First-principles data

Compound  Case  Functional  Remark  Mean reaction energy (from zero up to this coverage) [eV]
Si(111), each top Si atom capped by one F, after adsorption of 6.9 F nm⁻²  reaction F(g) → F(surface), 1.15 nm^2 surface supercell  r2SCAN+rVV10  this method missed its lab check on metals; a rebuilt layer, which a real surface needn't reach  -4.82
initially bare 4H-SiC(11-20), after adsorbing 1.9 H per nm²  reaction 1/2 H2(g) → H(surface), 1.07 nm² cell  HSE06//r2SCAN+rVV10  r2SCAN+rVV10 missed its lab check on metals  -1.27